Simulation summary

At the r²SCAN+rVV10 level, the reaction GeH4(g) → GeH3* + H* (dissociative adsorption) at two neighbouring atoms of a step's edge (bare C and bare C) on bilayer-stepped 4H-SiC(0001), otherwise H-saturated (2.62 nm² slab cell) shows a formed Ge-C bond length in the final state (FS) of 2.01 Å and a formed H-C bond length in the final state (FS) of 1.10 Å.